YAgSnS4 [Imma, #74] by r2SCAN => total (electronic + ionic) dielectric constant 14.1
KGaH2 [Cmcm, #63] by r2SCAN => total (electronic + ionic) dielectric constant 8.4
ZnMnF6 [R-3] by r2SCAN+U and HSE06 => total (electronic + ionic) dielectric constant 6.5
CsB3O5 [P212121, #19] by r2SCAN => total (electronic + ionic) dielectric constant 5.8
ordered Ba0.25Ca0.75Te [P63/mmc, #194] by r2SCAN and r2SCAN+rVV10 => total (electronic + ionic) dielectric constant 11.1
NaBaScSi2O7 [P21/m, #11] by r2SCAN => total (electronic + ionic) dielectric constant 15.7
AuAlS2 [R-3m, #166] by r2SCAN => total (electronic + ionic) dielectric constant 9.7
perovskite SmVO3 by r2SCAN+U and HSE06 => total (electronic + ionic) dielectric constant 18.8
NbSe2Cl2 [P-1, #2] by r2SCAN and r2SCAN+rVV10 => total (electronic + ionic) dielectric constant 7.0
Y2CoTiO6 [P21/c, #14] by r2SCAN+U and HSE06 => total (electronic + ionic) dielectric constant 23.7
CoBr2·2H2O [C2/m, #12] by r2SCAN+U+rVV10 and PBEsol+U => total (electronic + ionic) dielectric constant 8.6
Na8SnSb4 [Fd-3m, #227] by r2SCAN and r2SCAN+rVV10 => total (electronic + ionic) dielectric constant 10.7